compound & system & functional & remark & stable charge with the Fermi level at the VBM of amorphous InGaZnO4 [e] & stable charge with the Fermi level at the CBM of amorphous InGaZnO4 [e] \\
\hline
an O vacancy with added 2 H near the interface of amorphous SiO2 on amorphous InGaZnO4 (model 2) & 0.5 Å into the amorphous InGaZnO4 from interface 1 & TASK & one site in one model; shallow levels aren't counted; the passivant doesn't stay bonded at the defect; a nearby site is lower; a lower state of another sort isn't counted; includes a wider rearrangement of the stack & 4 & 0.00 \\